First-principles data

ordered MgSe$_{0.5}$S$_{0.5}$ (P$\bar{4}$m2, No. 115) (at 600 K) was studied in r²SCAN, where its median mean free path of heat carriers equals 43 nm, its median heat-carrier speed equals 2.9 km s⁻¹ and its median τ of heat-carrying phonons equals 15 ps.

Valence-band holes in C$_{2}$H$_{5}$KN$_{3}$O$_{4}$PS (P$\bar{1}$, No. 2) was studied in HSE06 + SOC (remark: The holes are so heavy that they may hop rather than move in bands, which the calculation assumes), where its S (300 K, doping 1e+18 cm⁻³) equals 767 uV/K, its S (300 K, doping 1e+19 cm⁻³) equals 569 uV/K, its S (300 K, doping 1e+20 cm⁻³) equals 370 uV/K and its S (300 K, doping 1e+21 cm⁻³) equals 167 uV/K.

ordered Mg$_{2}$Sn$_{0.5}$Ge$_{0.5}$ (R$\bar{3}$m, No. 166) was studied in r²SCAN, where its average phonon wavenumber equals 180 cm-1, its Debye temperature from the mean lattice vibrational frequency equals 345 K, its width of the largest phonon bandgap equals 0 cm-1, its E$_{ZPE}$ equals 33.4 meV atom⁻¹ and its isochoric specific heat capacity (298 K) equals 0.484 J/g·K.

Within r²SCAN, LiCa$_{2}$C$_{3}$H (P4/mbm, No. 127) is found to have a static dielectric constant ε$_{0}$ of 34.7.

Electron transport in zinc indium arsenide Zn$_{4}$InAs$_{3}$ (R$\bar{3}$m, No. 166) was studied in HSE06 + SOC, where its (S²σ/τ)_max at T = 300 K equals 1.8 ×10¹⁰ W/(m K² s), its (S²σ/τ)_max at T = 600 K equals 7.0 ×10¹⁰ W/(m K² s) and its (S²σ/τ)_max at T = 900 K equals 15 ×10¹⁰ W/(m K² s).

Within r2SCAN + SOC, valence-band holes in lithium rhodium hydride Li$_{3}$RhH$_{4}$ (Cmcm, No. 63) (remark: The undoped crystal's own electrons and holes change the coefficient by 10 μV/K or more up to 10¹⁹ per cm³ at 600 K and up to 10²⁰ at 900 K, and the second set's often at heavier doping and lower temperature too. Those values, of which some even have their sign reversed, hang on the gap, and on giving electrons and holes the same relaxation time. r2SCAN usually makes a gap too narrow. HSE06 gives these bands a gap of 1.00 eV) is found to have a (S²σ/τ)_max at T = 300 K of 67 ×10¹⁰ W/(m K² s), a (S²σ/τ)_max at T = 600 K of 110 ×10¹⁰ W/(m K² s) and a (S²σ/τ)_max at T = 900 K of 130 ×10¹⁰ W/(m K² s).

Within r2SCAN + SOC, IrF3 (R-3c) (remark: The undoped crystal's own electrons and holes change the coefficient by 10 μV/K or more up to 10¹⁸ per cm³ at 900 K, and the second set's often at heavier doping and lower temperature too. Those values hang on the gap, and on giving electrons and holes the same relaxation time. r2SCAN usually makes a gap too narrow. HSE06 gives these bands a gap of 3.11 eV) is found to have an intrinsic thermopower at 900 K with a scattering rate proportional to the density of states of -240 uV/K.

Within r²SCAN, NaTiO(AsO$_{4}$) (P2$_{1}$/c, No. 14) is found to have a wavenumber of the most intense infrared band of 601 cm-1, an intensity of the strongest IR band of 2253 km/mol, a total IR intensity of 9029 km/mol and a frequency of the highest polar LO mode of 941 cm-1.